DFT results

With SCAN+rVV10, we obtain for Na6OTe2 [P-3m1] a volume per atom of 22.7 Å3/atom.